## BaCaAg$_{2}$Sn$_{2}$ (Imm2, no. 44)
PBEsol results
computed bandgap: 0.0 eV

## HgSnS2 (R-3m)
LDA results
computed bandgap: 0.0 eV

## Pb2CGe (P63mc)
N12 results
computed bandgap: 0.0 eV

## Nb$_{3}$In (Pm$\bar{3}$n, no. 223), at 6 GPa
r2SCAN+SOC results
computed bandgap: 0.0 eV
experimental value: Nb3In (Pm-3n) at ambient pressure: band gap 0 eV (a metal, no gap)

## Cs$_{3}$KH$_{4}$ (Pm$\bar{3}$m, no. 221)
LDA results
computed bandgap: 1.0 eV

## Ba2TaO4 (I4/mmm)
r2SCAN+D3(BJ) results
computed bandgap: 0.0 eV

## Cu5Sb (C2/m)
r²SCAN results
computed bandgap: 0.0 eV

## MgAg2SnSe4 (P-42m)
HSE06 results
computed bandgap: 1.0 eV